## Cu$_{3}$SrO$_{4}$ (space group Cmmm), (0 0 1) surface, outermost layer a half layer of Sr, subsurface Cu$_{3}$O$_{4}$
r2SCAN results
γ$_{surf}$: 0.7 J/m2